Calculated properties

When the point defect F_O in rutile (titanium dioxide) is calculated with DD-RSH-CAM, the distance between F and its nearest neighbor Ti in the +1 charge state is 2.11 Å, the off-center displacement of F (charge state +1) is 0.03 Å, the distance between F and its nearest neighbor Ti in the 0 charge state is 2.09 Å and the off-center displacement of F (charge state 0) is 0.04 Å.

We ran DFT-HSE06 on the point defect F_i in tetragonal barium titanate (remark: the perfect host is probably unstable at 0 K) and found that its distance between F and its nearest neighbor Ti in the +1 charge state is 2.09 Å and its distance between F and its nearest neighbor Ti in the -1 charge state is 1.95 Å.

When the point defect F_O in Pb2ZrTiO6 (PZT 50/50) (R3m) (site 9b, coordination 1 Ti + 1 Zr, d_avg = 2.05 Å) is calculated with DD-RSH-CAM, the distance between F and its nearest neighbor Ti in the +1 charge state is 2.10 Å, the off-center displacement of F (charge state +1) is 0.07 Å, the distance between F and its nearest neighbor Ti in the 0 charge state is 2.08 Å and the off-center displacement of F (charge state 0) is 0.13 Å.

We ran DFT-HSE06 on interstitial F in tetragonal PbTiO3 (P4mm) (remark: the guest may have taken a host atom's site) and found that its distance between F and its nearest neighbor Ti in the +1 charge state is 1.87 Å.